DFT results

Formula; Space group; Case; Theory; Remark; Substitution energy [eV]
B₂FeInO₆; R-3; Hg on the In site (HgIn), 1 out of 7; hybrid DFT (HSE06); "not the ground state; doubtful: it includes the strain energy of another functional's geometry"; 5.64
gamma-GeMg₂O₄; -; Ga on the Ge site (GaGe), 1 out of 8; PBEsol+D3(BJ); -; 2.16